crystal	space group	method	result
Ga6Sc2Ca	No. 191	DFT-r2SCAN	interband ε2 (3 eV) 16; interband ε2 (5 eV) 8.2
NiTeO4	Imma	r²SCAN+U+rVV10	electrons per atom (filled shells, O 2p) 5.0; band centre from the valence band top (filled shells, O 2p) -3.36 eV